We ran DFT (PBEsol) on the 8-formula-unit SrTiO3 perovskite supercell with 1 Mg substituted for Ti and 2 La for Sr (most stable configuration found, fully relaxed, P1 symmetry, pseudocubic a ≤ b ≤ c, clamped single-domain values at 0 K) (remark: the same calculation in r2SCAN+rVV10 missed its lab check; functionals disagree on how polar it is; the cell is polar, so this may be a frozen ferroelectric's response; omits the quantum motion that keeps real SrTiO3 non-polar) and found that its mean static relative permittivity is 136, its static dielectric constant along a is 124, its static relative permittivity along the b axis is 171 and its static k value in the c direction is 112.
When monoclinic (P21/c) Hf0.5Zr0.5O2 with Si on 9.38% of the cation sites (stress-free, one quasi-random Zr15Hf14Si3O64 cell) is calculated with HSE06 hybrid DFT (remark: the monoclinic phase is strongly distorted), the ⟨ε^S⟩, static relative permittivity is 18.8, the smallest principal static relative permittivity, strain-clamped is 16.3, the second-largest principal static permittivity at constant strain is 18.8 and the highest principal static relative permittivity at constant strain is 21.5.
We ran DFT (PBEsol) on Lu-doped tetragonal (P42/nmc) Hf0.5Zr0.5O2 with Lu on 6.25% of cation sites and compensating vacancies on 1.56% of O sites (cell and ions relaxed to zero stress, single Hf15Zr15Lu2O63 SQS cell) (remark: the same calculation in r2SCAN+rVV10 missed its lab check) and found that its ⟨ε^S⟩, static relative permittivity is 49.8, its smallest principal static relative permittivity, strain-clamped is 21.5, its second-largest principal static permittivity at constant strain is 58.6 and its highest principal static relative permittivity at constant strain is 69.2.
When monoclinic (P21/c) Hf0.5Zr0.5O2 with Y on 12.5% of the cation sites and compensating vacancies on 3.12% of the O sites (clamped to the polar phase's (001) plane at +2% biaxial strain, in its own lowest orientation, one quasi-random Hf14Zr14Y4O62 cell) is calculated with r2SCAN+rVV10 (remark: not checked against measurements), the ⟨ε^S⟩, static relative permittivity is 18.1, the low-frequency clamped dielectric constant normal to the film, long and twofold axes in-plane is 20.2, the mean optical dielectric constant is 4.57, the smallest principal static relative permittivity, strain-clamped is 15.8, the second-largest principal static permittivity at constant strain is 18.4 and the highest principal static relative permittivity at constant strain is 20.2.
When polar orthorhombic (Pca21) HfO2 with La on 3.12% of the cation sites and Ta on 3.12% of the cation sites (stress-free, one quasi-random Hf30LaTaO64 cell) is calculated with DFT-LDA, the ⟨ε^S⟩, static relative permittivity is 21.9, the static dielectric constant along the long a axis at fixed strain is 19.7, the εb at fixed strain (static) is 24.4 and the polar-axis (c) static dielectric constant, strain-clamped is 21.8.
When zirconium-substituted P21/c HfO2 (50% of cation sites) with the dopants filling adjacent cation planes in turn, the planes stacked along the polar phase's b axis (σ = 0, Hf16Zr16O64 supercell) is calculated with HSE06 hybrid DFT, the ⟨ε^S⟩, static relative permittivity is 18.1, the smallest principal static relative permittivity, strain-clamped is 15.2, the second-largest principal static permittivity at constant strain is 18.6 and the highest principal static relative permittivity at constant strain is 20.4.
When polar orthorhombic (Pca2_1) Hf0.5Zr0.5O2, Si on 3.12% of cation sites, uncompensated O vacancies on 3.12% of O sites (cell and ions relaxed to zero stress, single Zr16Hf15SiO62 SQS cell) is calculated with DFT-LDA (remark: not checked against measurements), the ⟨ε^S⟩, static relative permittivity is 24.1, the mean optical dielectric constant is 5.82, the static dielectric constant along the long a axis at fixed strain is 21.1, the εb at fixed strain (static) is 26.4 and the polar-axis (c) static dielectric constant, strain-clamped is 24.8.
When Hf-doped SrTiO3 perovskite (1 Hf replacing Ti per 4 f.u.) ((001) epilayer with +1% strain along both in-plane directions, space group P1, referred to pseudocubic axes a ≤ b, monodomain, constant strain, 0 K) is calculated with DFT-LDA (remark: the same calculation in r2SCAN+rVV10 missed its lab check; for one orientation of the dopants; the cell is polar, so this may be a frozen ferroelectric's response; omits the quantum motion that keeps real SrTiO3 non-polar), the mean static relative permittivity is 71.4, the static εr perpendicular to the film surface is 68.7, the static dielectric constant along a is 69.0, the static relative permittivity along the b axis is 76.3 and the static k value in the c direction is 68.7.
When monoclinic (P21/c) ZrO2 where Gd and Si occupy 12.5% and 6.25% of the cation sites and compensating vacancies occupy 3.12% of the O sites (cell and ions relaxed to zero stress, single Zr26Gd4Si2O62 SQS cell) is calculated with DFT (PBEsol), the ⟨ε^S⟩, static relative permittivity is 20.4, the smallest principal static relative permittivity, strain-clamped is 17.9, the second-largest principal static permittivity at constant strain is 20.4 and the highest principal static relative permittivity at constant strain is 22.8.
We ran DFT (PBEsol) on ZrO2 (polar orthorhombic, No. 29) doped with Y and Nb on 6.25% and 6.25% of the cation sites respectively (cell and ions relaxed to zero stress, single Zr28Y2Nb2O64 SQS cell) and found that its ⟨ε^S⟩, static relative permittivity is 27.4, its static dielectric constant along the long a axis at fixed strain is 23.4, its εb at fixed strain (static) is 30.1 and its polar-axis (c) static dielectric constant, strain-clamped is 28.6.
We ran r2SCAN meta-GGA on 12.5 cat.% La + 6.25 cat.% Ti co-doped tetragonal HfO2 (P42/nmc) with compensating O vacancies on 3.12% of O sites (cell and ions relaxed to zero stress, single Hf26La4Ti2O62 SQS cell) (remark: the same calculation in r2SCAN+rVV10 missed its lab check; the tetragonal cell is distorted, and is tetragonal only on average) and found that its ⟨ε^S⟩, static relative permittivity is 28.1, its smallest principal static relative permittivity, strain-clamped is 24.2, its second-largest principal static permittivity at constant strain is 28.1 and its highest principal static relative permittivity at constant strain is 32.0.
When Al-doped tetragonal (P42/nmc) ZrO2 with Al on 6.25% of cation sites and compensating vacancies on 1.56% of O sites (in-plane lattice fixed to the polar phase's (111) plane at +2% biaxial strain, most stable orientation of this phase, one Zr30Al2O63 special quasirandom structure) is calculated with DFT-LDA (remark: the same calculation in r2SCAN+rVV10 missed its lab check; the tetragonal cell is distorted, and is tetragonal only on average), the ⟨ε^S⟩, static relative permittivity is 44.3, the static permittivity normal to the film at fixed strain, with its fourfold axis at about 55° to the film's normal is 30.5, the smallest principal static relative permittivity, strain-clamped is 20.5, the second-largest principal static permittivity at constant strain is 40.5 and the highest principal static relative permittivity at constant strain is 71.9.